First-principles data

| Formula | Symmetry | System | Method | Remark | Result |
|---|---|---|---|---|---|
| IrSr2 | Fm-3m | (110) surface, slab thickness = 10.1 Å | PET-MAD-S 1.6 (machine-learned potential) | - | surface energy γ 0.65 J m⁻² |
| PtTaSe3Te | Cm | nanosheet, N = 3 layers | DFT (LDA) | - | density of states N(E) averaged over approximately E_F ± 0.2 eV 0.563 states/eV per atom |
| Ni3Fe | Cm | neutral O interstitial, 32-atom cell | r2SCAN+rVV10 | - | density of states N(E) averaged over approximately E_F ± 0.4 eV 0.853 states/eV per atom; spin polarization ratio near the Fermi energy -66.35 %; total magnetic moment per cell 40.89 Bohr magnetons; largest local spin magnetic moment μ_spin 3.072 Bohr magnetons |
| Hf2NiP | P21/m | (010) surface, 5.3 Å film | DFT (LDA) | - | density of states N(E) averaged over approximately E_F ± 0.2 eV 1.048 states/eV per atom |
| GaIr2Fe4Ge | P-4m2 | zinc-on-gallium substitution (ZnGa), 1/4 substitution | DFT (PBEsol) | - | cell length a 4.138 angstrom; cell parameter along the c axis 5.837 angstrom; avg. dopant–NN distance (8 neighbors) 2.548 angstrom; relative change in mean atomic volume -0.037 % |
| Bi4Mg2CaSrCs4 | I-42m | - | PBEsol+D3 | doubtful: it includes the strain energy of another functional's geometry | ΔE_mix vs. P-4m2 Cs2SrMgBi2 and P-4m2 Cs2CaMgBi2 0.483 meV atom⁻¹ |
| strontium stannate | Cmcm | - | DFT (r2SCAN) | - | formation energy per atom -2.42 eV atom⁻¹ |
| Cd2ZnTe3 | Pm | I substituting for Te (site 5 of 6), 1 in 12 | DFT (r2SCAN) | - | cell length a 7.971 angstrom; b-axis lattice constant 4.568 angstrom; cell parameter along the c axis 11.13 angstrom; avg. dopant–NN distance (4 neighbors) 3.013 angstrom; relative change in mean atomic volume 2.639 % |
| Pd12TaY3 | P4/mmm | neutral palladium monovacancy (VPd) (site 3 of 5), 32-site supercell | DFT (r2SCAN) | doubtful: the cell, or its vacuum, may be too small for this result | mean outward displacement of first-shell atoms from the defect site -0.001 angstrom; maximum atomic displacement in the host lattice 0.031 angstrom |
| Al3Co | Cmcm | neutral cobalt monovacancy (VCo), Al-rich environment, 24 atoms per supercell | WC | doubtful: it includes the strain energy of another functional's geometry | formation energy 0.48 eV |
| In2Mg4N | I41/amd | (110) surface, slab thickness = 7.7 Å | HISS | doubtful: it includes the strain energy of another functional's geometry | surface energy γ 1.05 J m⁻² |
| ordered FeSi1.75Ge0.25 | Imm2 | - | DFT (PBEsol) | - | bulk modulus 148 GPa |
| ScIn2S4 | C2/m | - | r2SCAN+D3(BJ) | - | density of states N(E) averaged over approximately E_F ± 0.4 eV 0.453 states/eV per atom |
| Ni2ScP2 | P-3m1 | tantalum-on-scandium substitution (TaSc), 1/6 substitution | AM05 | - | density of states N(E) averaged over approximately E_F ± 0.4 eV 0.689 states/eV per atom |
| ZnCs2Si | Cmcm | (010) surface, slab thickness = 15.5 Å | HSE12s | - | work function φ 2.12 eV |
| Sc6Te3SeS2 | C2/m | - | hybrid DFT (HSE06) | - | theoretical electronic band gap 0.00 eV |